Simulation summary

| formula | space group | system | theory | remark | result |
|---|---|---|---|---|---|
| ZnAl2Te4 | I-4 | Pb_Al center (site 2 of 2), 1 in every 10 substituted | PET-OMat-S+D3(BJ) (machine-learned potential) | - | ΔE_sub 1.25 eV |
| Sc2AuAl3 | R-3m | neutral Al_Sc center, 24-atom supercell | HSE | - | density of states within about 0.4 eV of the Fermi energy 0.497 states/eV per atom |
| Sc6As2S (110) | C2/m | 7.0-Å-thick slab | r²SCAN | - | density of states within about 0.2 eV of the Fermi energy 1.355 states/eV per atom |
| TaMoWAl | I4/mmm | - | HSE | - | volume per atom 16.1 A^3/atom |
| Ti2Au (001) | I4/mmm | 16.7-Å-thick slab | GGA-PBEsol | - | surface energy per unit area 2.90 J/m² |
| NbW4Mo | C2/m | - | PBEsol+DMFT | - | long-time d-shell moment in the paramagnet (maximum over sites) 0.000 Bohr magnetons; maximum equal-time d-shell moment 1.718 Bohr magnetons; mass enhancement m*/m 1.028 |
| SrYF5 | C2/c | Br_F center (2-fold site), 1 in every 20 substituted | SevenNet-l3i5 (machine-learned potential) | - | ΔE_sub 3.68 eV |
| Al3PO7 | R3m | neutral V_Al center, 33-atom supercell | AM05+SOC | - | theoretical largest eigenvalue gap in the neighborhood of the Fermi level 4.980 eV; theoretical energy of the lowest unoccupied state relative to the highest occupied state 0.000 eV |
| HfZn3Ga3 | R-3m | Pb_Ga center, 1 in every 12 substituted | GGA-PBEsol | - | ΔE_sub 0.96 eV |
| HfTiGe | I4/mmm | (001) surface, 22.1 Å film | HSE | - | theoretical energy gap 0.00 eV |
| Y2HfPt3Si4 | P-4m2 | Au substituting for Pt (8-fold site), 1 in 9 | HISS | - | density of states within about 0.4 eV of the Fermi energy 0.218 states/eV per atom |
| Cu2ZnSiS2Te2 | Fmm2 | - | r²SCAN | - | electron band mass 0.30 m_e |
| Sc2Ni2Zn | Immm | - | LDA | doubtful: it includes the strain energy of another functional's geometry | formation energy -0.52 eV/atom |
| Pt2S3Se | - | P_S center (site 3 of 3) in a sheet, 1 in every 18 substituted | r2SCAN+D3(BJ) | - | ΔE_sub 1.31 eV |
| Nb4WCr3N4 | Amm2 | neutral Nb vacancy (site 2 of 3), 24-atom cell | BEEF-vdW | - | density of states within about 0.4 eV of the Fermi energy 0.447 states/eV per atom |
| Ta11Mo5 | Pm | neutral V_Ta center (site 5 of 8), 32-atom supercell | r2SCAN+SOC | - | density of states within about 0.4 eV of the Fermi energy 0.936 states/eV per atom |
| Ag2CdSiS3Te | Cm | Br substituting for Te, 1 in 4 | r2SCAN+rVV10 | doubtful | net μ_spin per cell 0.167 Bohr magnetons; highest spin moment of any atom 0.031 Bohr magnetons |
| RbLi2BiCl6 | R-3 | - | r²SCAN | without LO-TO splitting | top zone-centre optical mode 292 1/cm |
| VMoO5 | P4/n | Lu_Mo center, 1 in every 4 substituted | GGA-PBEsol | - | unit-cell parameter a 6.653 Å; lattice parameter c 4.373 Å; average nearest-neighbor distance at the 4-coordinate dopant site 2.061 Å; volume change per atom 0.921 % |
| CaYO4 (010) | Cm | 5.6-Å-thick slab | LDA | - | density of states within about 0.2 eV of the Fermi energy 0.867 states/eV per atom |
| Ti5Ru4Cu (110) | P4/m | 14.4-Å-thick slab | r2SCAN+SOC | - | theoretical energy gap 0.00 eV |
| Cd5Se3Te2 (100) | I-4m2 | 8.8-Å-thick slab | HISS | - | ionization energy 6.19 eV |
| CaPd2InGa (100) | P4/nmm | 6.5-Å-thick slab | GGA-PBEsol | - | work function 3.91 eV |
| Hf2Zr2CN (100) | Cmmm | 3.8-Å-thick slab | r²SCAN | - | work function 3.68 eV |